First-principles data

When alpha-gallium(III) oxide (R-3c) is calculated with r2SCAN meta-GGA, the D_calc is 6.407 g/cm³, the mean nearest-neighbor separation is 1.932 Å, the a is 4.998 Å, the lattice constant c is 13.47 Å and the minimum pair distance r_min around Ga sites is 1.932 Å. Measurements on it find a density of 6.44 g/cm³ (α, X-ray density) and a = 4.979, c = 13.429 Å (α (corundum type), 297 K, X-ray diffraction).

When Cu4 Pb1 S6 Sn1 (Cm) is calculated with r2SCAN meta-GGA, the D_calc is 5.190 g/cm³, the mean nearest-neighbor separation is 2.318 Å, the a is 6.665 Å, the unit-cell parameter b is 11.72 Å, the lattice constant c is 6.651 Å and the conventional-cell β is 107.9 degrees.

When Hf3 Mg1 P4 (Pm-3m) is calculated with r2SCAN meta-GGA, the D_calc is 7.843 g/cm³, the mean nearest-neighbor separation is 2.625 Å, the a is 5.251 Å and the average distance from the P site to its 6 nearest neighbors is 2.625 Å.

When HgMg3Te2Se2 (Cmm2) is calculated with r2SCAN meta-GGA, the D_calc is 4.679 g/cm³, the mean nearest-neighbor separation is 2.661 Å, the a is 8.844 Å, the unit-cell parameter b is 8.853 Å, the lattice constant c is 6.226 Å and the average distance d_avg from Se to the 4 nearest atoms is 2.638 Å.

We ran r2SCAN meta-GGA on Ge2 La1 Mg1 Ni2 (P-3m1) and found that its D_calc is 6.677 g/cm³, its mean nearest-neighbor separation is 2.594 Å, its a is 4.167 Å, its lattice constant c is 7.042 Å and its average distance from the Ge site to its 4 nearest neighbors is 2.461 Å.

We ran r2SCAN meta-GGA on Ba2 Ge4 Pt2 Sb1 Sn1 (Amm2) and found that its D_calc is 8.413 g/cm³, its mean nearest-neighbor separation is 2.774 Å, its a is 6.715 Å, its unit-cell parameter b is 6.715 Å, its lattice constant c is 10.47 Å and its average distance d_avg from Sn to the 5 nearest atoms is 2.820 Å.

When As1 O6 Sr1 V1 (P312) is calculated with r2SCAN meta-GGA, the D_calc is 4.510 g/cm³, the mean nearest-neighbor separation is 1.914 Å, the a is 4.950 Å, the lattice constant c is 5.370 Å and the average distance from the Sr site to its 6 nearest neighbors is 2.530 Å.

When Ni1 P1 Te1 (P3m1) is calculated with rVV10, the D_calc is 6.193 g/cm³, the mean nearest-neighbor separation is 2.410 Å, the a is 3.715 Å, the lattice constant c is 4.874 Å and the average distance from the P site to its 3 nearest neighbors is 2.322 Å.

We ran HSE06+D3 on TiS2Br2 (C2/m) and found that its D_calc is 3.675 g/cm³, its mean nearest-neighbor separation is 2.319 Å, its a is 6.558 Å, its unit-cell parameter b is 11.45 Å, its lattice constant c is 7.054 Å and its conventional-cell β is 112.0 degrees.

We ran r²SCAN+rVV10 on Hf3 S1 Se9 Sn2 (P3m1) and found that its D_calc is 6.600 g/cm³, its mean nearest-neighbor separation is 2.668 Å, its a is 3.767 Å, its lattice constant c is 31.03 Å and its average distance from the Sn site to its 6 nearest neighbors is 2.697 Å.

We ran r2SCAN meta-GGA on ordered Mg0.25Zn0.75Se (Amm2) and found that its D_calc is 4.495 g/cm³, its mean nearest-neighbor separation is 2.456 Å, its a is 4.082 Å, its unit-cell parameter b is 9.805 Å, its lattice constant c is 9.901 Å and its average distance d_avg from Mg to the 4 nearest atoms is 2.545 Å.

When Ag1 Rb1 Te1 (P63/mmc) is calculated with HSE06 hybrid DFT, the D_calc is 5.052 g/cm³, the mean nearest-neighbor separation is 3.131 Å, the a is 4.827 Å, the lattice constant c is 10.46 Å and the average distance from the Rb site to its 12 nearest neighbors is 3.821 Å.

When Al2 La2 Sc1 (Cmmm) is calculated with GGA-PBEsol, the D_calc is 4.804 g/cm³, the mean nearest-neighbor separation is 2.995 Å, the a is 4.608 Å, the unit-cell parameter b is 15.24 Å, the lattice constant c is 3.708 Å and the average distance from the Sc site to its 2 nearest neighbors is 3.072 Å.

When 1T-silicon ditelluride is calculated with r2SCAN meta-GGA, the D_calc is 5.313 g/cm³, the mean nearest-neighbor separation is 2.718 Å, the a is 3.798 Å, the lattice constant c is 7.089 Å and the average distance from the Si site to its 6 nearest neighbors is 2.718 Å. In experiments on SiTe2 (phase not stated), the density is 4.39 g/cm³.

We ran r2SCAN meta-GGA on ordered In2CS0.5Se0.5 (I-4) and found that its D_calc is 5.758 g/cm³, its mean nearest-neighbor separation is 2.305 Å, its a is 5.642 Å, its lattice constant c is 10.77 Å and its average distance from the In site to its 2 nearest neighbors is 2.181 Å.

When Mo2 S1 Te5 W1 (Cm) is calculated with r²SCAN+rVV10, the D_calc is 7.782 g/cm³, the mean nearest-neighbor separation is 2.615 Å, the a is 18.05 Å, the unit-cell parameter b is 3.476 Å, the lattice constant c is 7.379 Å and the conventional-cell β is 105.3 degrees.

We ran r2SCAN meta-GGA on ordered PbSnSe0.5STe0.5 (Pmmm) and found that its D_calc is 6.756 g/cm³, its mean nearest-neighbor separation is 3.010 Å, its a is 4.293 Å, its unit-cell parameter b is 6.157 Å, its lattice constant c is 8.578 Å and its average distance d_avg from Se to the 6 nearest atoms is 3.001 Å.

We ran HSE06 hybrid DFT on germania (P21/c) and found that its D_calc is 3.632 g/cm³, its mean nearest-neighbor separation is 1.737 Å, its a is 8.901 Å, its unit-cell parameter b is 5.116 Å, its conventional-cell β is 125.6 degrees and its average distance from the Ge site to its 4 nearest neighbors is 1.740 Å. In experiments on GeO2 (amorphous), the density is 3.629 g/cm³.

We ran r2SCAN meta-GGA on Au2 Ga1 Ni1 (Pmmm) and found that its D_calc is 14.27 g/cm³, its mean nearest-neighbor separation is 2.720 Å, its a is 3.066 Å, its unit-cell parameter b is 3.577 Å, its lattice constant c is 5.541 Å and its average distance from the Ga site to its 12 nearest neighbors is 2.805 Å.

When As3 Ga2 In1 (Cmc21) is calculated with r2SCAN meta-GGA, the D_calc is 5.400 g/cm³, the mean nearest-neighbor separation is 2.481 Å, the a is 4.095 Å, the unit-cell parameter b is 21.30 Å, the lattice constant c is 6.754 Å and the average distance from the As site to its 4 nearest neighbors is 2.520 Å.

When Sb2OSe2 (Cmc21) is calculated with r2SCAN meta-GGA, the D_calc is 5.793 g/cm³, the mean nearest-neighbor separation is 2.378 Å, the a is 3.924 Å, the unit-cell parameter b is 15.44 Å, the lattice constant c is 7.900 Å and the average Sb nearest-neighbor distance is 2.156 Å.

When B2 Cd2 Co3 (Cmmm) is calculated with r2SCAN meta-GGA, the D_calc is 8.463 g/cm³, the mean nearest-neighbor separation is 2.246 Å, the a is 2.956 Å, the unit-cell parameter b is 19.96 Å, the lattice constant c is 2.814 Å and the average distance from the Cd site to its 14 nearest neighbors is 2.902 Å.

When C2 V1 W2 (Immm) is calculated with r2SCAN meta-GGA, the D_calc is 13.20 g/cm³, the mean nearest-neighbor separation is 2.079 Å, the a is 2.950 Å, the unit-cell parameter b is 4.281 Å, the lattice constant c is 8.816 Å and the average distance from the V site to its 4 nearest neighbors is 2.058 Å.

When Ga1 La1 Li2 O4 (I-42m) is calculated with r2SCAN meta-GGA, the D_calc is 5.146 g/cm³, the mean nearest-neighbor separation is 1.960 Å, the a is 5.261 Å, the lattice constant c is 6.680 Å and the average distance from the Ga site to its 4 nearest neighbors is 1.856 Å.